| Formula | Space group | Method | Formation energy [eV/atom] |
|---|---|---|---|
| Cs6Au2ICl3 | C2/m | r2SCAN+rVV10 | -1.51 |
| NaCuCl3 | P-1 | r2SCAN+rVV10 | -1.30 |
| CrWO₄ | Pc | r2SCAN+U | -2.21 |
| Ca₃RuGa₃ | C2/m | DFT-r2SCAN | -0.46 |
| ScPtGe | P6₃mc | DFT-r2SCAN | -1.11 |
| Sc₅GaSb₃ | Pnma | DFT-r2SCAN | -0.98 |
| Y₂Zr₄Ga₃C₃ | C2/c | DFT-r2SCAN | -0.80 |
| Sc₃MgAu₄ | R3̄m | DFT-r2SCAN | -0.82 |
| Sc₂BiTe | Pbcm | r2SCAN+rVV10 | -1.13 |
| Hf4AlC2Sb | P-6m2 | DFT-r2SCAN | -0.79 |
| Mn₅(SO₄)(OH)₈ | P1̄ | r2SCAN+U | -1.57 |
| Co₂₃B₆ | Fm3̄m | DFT-r2SCAN | -0.09 |
| Ag₃RhF₇ | Cm | DFT-r2SCAN | -1.46 |
| V₂(PO₄)₃ | P2₁/c | r2SCAN+U | -2.41 |
| C₃H₃CuN₂ | P2₁/c | r2SCAN+rVV10 | 0.09 |
| AgCo₂F₆ | P1̄ | r2SCAN+U | -1.99 |